Computed values

DFT-LDA predicts that monoclinic ordered Al₀.₅Ga₁.₅Te₅ [Cm, No. 8] (remark: doubtful: it includes the strain energy of another functional's geometry) has a Ga₂Te₅–Al₂Te₅ mixing energy (Cmc21 endmembers as reference) of 1.016 meV per atom.